Within Boltzmann equation in PET-MAD, on a structure that the potential relaxed and DFT didn't, Be2B2O5 in C2 (temperature: 300) is found to have a mean lattice thermal conductivity at 300 K by the Boltzmann equation in a learned potential of 55.27 W/(m K), a lattice thermal conductivity in its best direction at 300 K by the Boltzmann equation in a learned potential of 73.65 W/(m K), a lattice thermal conductivity in its worst direction at 300 K by the Boltzmann equation in a learned potential of 41.23 W/(m K), a ratio of the best direction's lattice thermal conductivity to the worst's at 300 K by the Boltzmann equation in a learned potential of 1.79, a mean lattice thermal conductivity with one isotope of each element at 300 K by the Boltzmann equation in a learned potential of 55.99 W/(m K) and a mean width of the phonons, as a share of their frequency, at 300 K by the Boltzmann equation in a learned potential of 0.47 %.
Ca2NiS in Cmcm was studied in DFT (r2SCAN), where its net moment equals 0.00 μB per atom.
Within r2SCAN, from the optical spectrum, Ca2NiCuH6 in Fm-3m, no. 225 is found to have a plasma energy of the free electrons of 4.40 eV.
Within DFT (r2SCAN), the (110) BaSeF surface in C2/m, no. 12 (remark: perhaps lowered by a distortion) is found to have a surface energy of 0.26 J/m².
Ta3CuAl2C in Fd-3m, no. 227 was studied in r2SCAN, intrinsic part, bands filled at 300 K, where its spin Hall conductivity in r2SCAN equals -1386 ħ/e S/cm and its spin Hall conductivity in r2SCAN with the spin along its own flow equals 0 ħ/e S/cm.
Na2B14P2O5N14H2 in P-1, no. 2 was studied in the Bethe-Salpeter equation (on r2SCAN's bands), where its binding energy of the lowest singlet exciton by the Bethe-Salpeter equation equals 0.928 eV, its height of the first bright exciton above the lowest singlet equals 0.000 meV, its separation of the lowest singlet from the first that isn't dark equals 0.000 meV, its total oscillator strength of the first bright exciton equals 7.18 per nm³, its best-polarised oscillator strength of the first bright exciton equals 21.5 per nm³ and its height of the lowest singlet exciton above the lowest triplet equals 111.3 meV.
CaAs2O6 in P-31m, no. 162 was studied in first-order quasi-harmonic phonons in HSE06 (with r2SCAN's k-mesh correction), where its volume at 300 K with vibrations by HSE06 equals 11.59 Å³ per atom and its share of the positive part of the expansion at 300 K that modes with a negative Grüneisen parameter cancel, by HSE06 equals 2 %.
Within HSE06+D3, Ag2ZnGeTe4 in P3m1, no. 156 is found to have a density of 6.93 g/cm³ and an energy above competing phases of 132 meV/atom.
Within r2SCAN+rVV10, KAsTeS in Cc, no. 9 is found to have a density of 3.68 g/cm³, an energy above competing phases of 9 meV/atom and a cohesive energy of 3.05 eV/atom.
Ca4SnTe5 in C2/m, no. 12 (carriers: holes, per-atom: 0.1) was studied in DFT (r2SCAN), where its superconducting temperature with 0.1 holes per atom in r2SCAN equals 8.8 K, its superconducting temperature by anisotropic theory with 0.1 holes per atom in r2SCAN equals 8.9 K, its electron-phonon coupling λ with 0.1 holes per atom in r2SCAN equals 1.48 and its logarithmic mean energy of the phonons that couple with 0.1 holes per atom in r2SCAN equals 6.3 meV.
Ra4Ba2Hf5TiO18 in Amm2 was studied in DFT (r2SCAN), where its volume equals 14.7 Å³ per atom.
Within DFT (r2SCAN), Mg6GaO8 in Fm-3m is found to have a computed band gap of 0.00 eV.
Within DFT (r2SCAN), Li3Pd2CuH9 in P-3m1, no. 164 is found to have a net moment of 0.00 μB per atom.
the (211) Mg5In2Ga surface in I4/mcm, no. 140 was studied in DFT (r2SCAN), where its work function equals 3.73 eV.
Ag2NOF7 in P1, no. 1 was studied in the Bethe-Salpeter equation for an X-ray absorption spectrum (on r2SCAN's bands), where its cross-section at the first peak of the O K edge by the Bethe-Salpeter equation equals 8.81 Mb.
InGaHf2N2Cl2 in P-3, no. 147 was studied in DFT (r2SCAN), where its net moment equals 0.00 μB per atom.